Calculated properties

[BEEF-vdW on rev-vdW-DF2 geometries] unmodified iridium (111), ordered monolayer of the amine C18H39N (R-NH2 → RNH2*, R = octadecyl), Γ = 3.93 molecules nm⁻², 1/cell (remark: not checked against measurements): work function Φ of the uncoated substrate = 5.71 eV
[rev-vdW-DF2] unmodified aluminum (111), ordered monolayer of the amine C6H7N (R-NH2 → RNH2*, R = phenyl), Γ = 3.63 molecules nm⁻², 1/cell (remark: not checked against measurements): work function Φ of the uncoated substrate = 4.25 eV